* Au2Sr2Ba in P2_1/m: r2SCAN average QTAIM charge of Ba 1.06 e, average QTAIM charge of Sr 1.23 e, average QTAIM charge of Au -1.76 e